Calculated properties

HSE06//r2SCAN+rVV10 predicts that initially bare amorphous HfO2, after adsorbing 0.8 HCl per nm² (1.20 nm² cell) (remark: one patch of a glass that a learned potential made) has a ΔE_vac vs. the unmodified surface (referenced to the potential deep in the slab) of 0.09 eV.
rev-vdW-DF2//r2SCAN+rVV10 gives initially bare β-Si3N4(10-10), after replacing 2.3 N per nm² by 3 Cl each (1.32 nm² cell) (remark: a rebuilt layer, which a real surface needn't reach) a ΔE_vac vs. the unmodified surface (referenced to the potential deep in the slab) of 0.10 eV.